Simulation summary

formula	space group	theory	result	measured
ScNbNi6	Pmm2	DFT-r2SCAN	mass density 8.29 g/cm^3; ΔE vs. competing phases 31 meV/atom; E_coh per atom 5.11 eV/atom; density of states at the Fermi level 0.47 per eV per atom	-
CsBa2AsH2	P-3m1	r2SCAN+D3	mass density 4.19 g/cm^3; ΔE vs. competing phases 71 meV/atom	-
alpha-tin selenide	Pnma	vdW-DF3-opt2	mass density 6.07 g/cm^3; ΔE vs. competing phases -92 meV/atom	density 6.179 g/cm³ (273 K)
manganese(III) chloride	C2/c	r2SCAN+rVV10	mass density 3.16 g/cm^3; ΔE vs. competing phases 71 meV/atom; E_coh per atom 3.19 eV/atom	-
lithium scandium pyrophosphate	C2	DFT-r2SCAN	mass density 3.02 g/cm^3; ΔE vs. competing phases 7 meV/atom; E_coh per atom 5.77 eV/atom	-
NbOCl3·H2O	P1	DFT-r2SCAN	mass density 2.45 g/cm^3; ΔE vs. competing phases 7 meV/atom; E_coh per atom 4.20 eV/atom	-
Be4IBrF6	Cm	DFT-r2SCAN	mass density 2.85 g/cm^3; ΔE vs. competing phases 28 meV/atom; E_coh per atom 4.75 eV/atom	-
stannous fluoride	P4_2/mnm	DFT-r2SCAN	mass density 4.56 g/cm^3; E_coh per atom 3.88 eV/atom	SnF2 (C2/c): density 4.85 g/cm³ (293 K), cohesive energy 3.81 eV per atom (heats of formation)
Ca2Au2Pb	P4/mbm	DFT-r2SCAN	mass density 9.09 g/cm^3; ΔE vs. competing phases -14 meV/atom; E_coh per atom 3.53 eV/atom; density of states at the Fermi level 0.37 per eV per atom	-
Mg6CoGe2H6	P-3m1	DFT-r2SCAN	mass density 3.08 g/cm^3; ΔE vs. competing phases 23 meV/atom; E_coh per atom 2.74 eV/atom; density of states at the Fermi level 0.08 per eV per atom	-
KYHgTe3	Cmcm	r2SCAN+rVV10	mass density 5.88 g/cm^3; ΔE vs. competing phases 16 meV/atom; E_coh per atom 3.40 eV/atom	-
YMgSnH	P-6m2	DFT-r2SCAN	mass density 5.02 g/cm^3; ΔE vs. competing phases 133 meV/atom; E_coh per atom 3.34 eV/atom	-
NaLa3I4	P-3m1	DFT-PBEsol	mass density 6.28 g/cm^3; density of states at the Fermi level 0.43 per eV per atom	-
MgCd2TeO6	P21/c	DFT-r2SCAN	mass density 6.83 g/cm^3; ΔE vs. competing phases -4 meV/atom; E_coh per atom 3.98 eV/atom	-
PtZnGe	R-3m	DFT-PBEsol	mass density 10.70 g/cm^3; density of states at the Fermi level 0.29 per eV per atom	-
monoclinic Rb2KLuF6	-	DFT-r2SCAN	mass density 4.28 g/cm^3; ΔE vs. competing phases -5 meV/atom; E_coh per atom 4.76 eV/atom	-
Sr2TaO4	I4/mmm	r2SCAN+rVV10	mass density 6.91 g/cm^3; ΔE vs. competing phases 82 meV/atom; E_coh per atom 6.50 eV/atom; density of states at the Fermi level 0.27 per eV per atom	-
zirconium tritelluride	Cmcm	vdW-DF3-opt2	mass density 7.01 g/cm^3; ΔE vs. competing phases 162 meV/atom; density of states at the Fermi level 0.41 per eV per atom	ZrTe3 (P21/m): density 6970 kg/m³
Pb2YPdO6	Cmmm	DFT-r2SCAN	mass density 8.13 g/cm^3; ΔE vs. competing phases 103 meV/atom; E_coh per atom 4.70 eV/atom; density of states at the Fermi level 0.19 per eV per atom	-
C15 CaAl2	-	DFT-PBEsol	mass density 2.49 g/cm^3; density of states at the Fermi level 0.45 per eV per atom	density 2.405 g/cm³ (X-ray density)
Rb2TlBiF6	Fm-3m	r2SCAN+rVV10	mass density 5.18 g/cm^3; ΔE vs. competing phases 119 meV/atom; E_coh per atom 3.74 eV/atom	-
PaCoRuSi2	I-4m2	DFT-r2SCAN	mass density 9.61 g/cm^3; ΔE vs. competing phases 40 meV/atom; E_coh per atom 6.11 eV/atom; density of states at the Fermi level 0.66 per eV per atom	-
V2Be3B	P6_3/mmc	DFT-r2SCAN	mass density 4.35 g/cm^3; ΔE vs. competing phases 99 meV/atom; E_coh per atom 4.84 eV/atom; density of states at the Fermi level 0.47 per eV per atom	-
alpha2-Ti3Ga	-	DFT-r2SCAN	mass density 5.48 g/cm^3; ΔE vs. competing phases -7 meV/atom; E_coh per atom 4.57 eV/atom; density of states at the Fermi level 0.60 per eV per atom	-